Calculated properties

B1 calcium telluride, (110) facet, 8.9 Å thick by HSE06 → ionization potential 4.86 eV